Computed values

[LDA on r²SCAN+rVV10 geometries] head-to-tail 90° domain boundary parallel to (011) in orthorhombic HfO2 (space group Pca21), a twin that exchanges b and c, by the operation (-a,c,b) (remark: not checked against measurements): domain-wall energy = 617.1 mJ/m², E_b for whole-wall migration by one step, oxygen staying within its cation tetrahedron = 136.4 mJ/m²
[PBEsol] (010) 180° domain wall in orthorhombic Pca21 ZrO2, with the tetragonal pattern reversed and the polar layers shifted by half a cell, at +2% biaxial strain across the polar axis (remark: not checked against measurements): domain-wall energy = 244.3 mJ/m², change of P across the DW, with O remaining inside its cation tetrahedron = 93.1 μC/cm2